Computed values

Q: What does PBEsol give for F diffusion along the Rh(111)/N-terminated TiN(111) coincidence interface (matched at 16:13 surface cells, rotated by 13.9°, TiN strained by -0.4% and -0.4%) (remark: the same calculation in r2SCAN missed its lab check; an idealized interface; metastable, as the host can rebuild around the defect; some host atoms leave their sites in the lowest form)?
A: The energy barrier for interstitial fluorine migration parallel to [1̄01] is 1.29 eV and the energy barrier for interstitial fluorine migration parallel to [12̄1] is 1.29 eV.